Crystal & Symmetry & System & Method & Result \\
\hline
WPdCo & Cmcm & - & r²SCAN & density of states within about 0.2 eV of the Fermi level 0.727 states/eV per atom \\
1T-TiTe₂ & #164 & +4.5% shear strain between [1-100] and [0001] & optB86b-vdW & density of states within about 0.2 eV of the Fermi level 0.500 states/eV per atom; mean Fermi velocity 4.116 10⁵ m/s; energy relative to the unstrained cell 3.107 meV/atom; shear stress 0.775 GPa \\